Compound	Case	Method	Remark	Result
a free-standing (112) film of 8 cation layers cut from tetragonal (P42/nmc) HfO2	indexed on a 3.6 × 3.6 × 5.2 Å cell, with 3 HCl taken up on each face per 36 Å² cell	one-shot HSE06 on r²SCAN+rVV10 orbitals and geometries	not checked against measurements; it may have no barrier to the lower form; sensitive to the arrangement of H; only metastable; the k-mesh can miss a band edge	electron affinity (from the bulk band edge, mean of both faces) 3.48 eV
slab model of the orthorhombic Pca21 Hf₀.₅Zr₀.₅O₂ (011) surface (free-standing, 8 cation layers)	P ∥ c, alternating Hf/Zr planes, 3 HF(ads)/37 Å² on each face	one-shot HSE06 on r²SCAN+rVV10 orbitals and geometries	not checked against measurements; sensitive to the arrangement of H; the k-mesh can miss a band edge	electron affinity (from the bulk band edge, polarization's positive face) 1.82 eV; electron affinity (from the bulk band edge, polarization's negative face) 3.40 eV
free-standing (010) slab of antipolar orthorhombic (Pbca) ZrO₂ with 6 cation layers	planes indexed using lattice constants 10.1, 5.3, 5.1 Å, after adsorption of 2 H₂O on each face of the 51 Å² cell	r²SCAN+rVV10	not checked against measurements; sensitive to the arrangement of H; the k-mesh can miss a band edge	electron affinity (from the bulk band edge, mean of both faces) 2.86 eV